Simulation summary

1. clean Mo(110) + 14.3 S/nm², recoil ejection of S from the surface, kick along the outward normal to the S atom, which has 1 S-Mo bond to the surface and is outermost, 0.84 nm² cell at 0 K: r²SCAN molecular dynamics (remark: not checked against measurements) estimated outward kinetic energy Ek retained by the sulfur atom after ejection by a recoil of 6.231 eV 0.12 eV, estimated outward kinetic energy Ek retained by the sulfur atom after ejection by a recoil of 6.8 eV 0.97 eV